First-principles data

| Formula | Symmetry | Functional | Result |
|---|---|---|---|
| BaAg(SO₄)₂ | P1̄ | r2SCAN | elastic constant C11 118 GPa; elastic constant C12 38.1 GPa; elastic constant C13 44.1 GPa; elastic constant C22 76.1 GPa; elastic constant C23 36.3 GPa; elastic constant C33 63.6 GPa |
| TaVSi | P6̄2m | r²SCAN with spin–orbit coupling | m_L(Ta) with spins along the c direction -0.009 Bohr magnetons; m_L(V) with spins along the c direction -0.017 Bohr magnetons; Ta orbital moment for magnetization along the a axis -0.014 Bohr magnetons; V orbital moment for magnetization along the a axis -0.026 Bohr magnetons |